Computed values

CaNi2Si3 (space group I4/mmm)
functional: DFT-r2SCAN
bulk modulus: 116 GPa

Co3Ga2Ge2 (space group R-3m), (01-15) surface, no spin
functional: r2SCAN+rVV10
E_vac − E_F: 4.6 eV

Ga2Al4O9 (space group P-3c1, No. 165), oxygen self-interstitial (O_{i})
functional: the study of a defect (r2SCAN, against HSE06's band edges)
defect formation enthalpy at mid-gap E_F under the growth conditions most favourable to the defect: 4.76 eV
interstitial formation energy at mid-gap (elemental reference): 3.66 eV

Y2NiIn8 (space group P4/mmm, No. 123)
functional: DFT-r2SCAN
total magnetic moment per atom: 0.0 μB/atom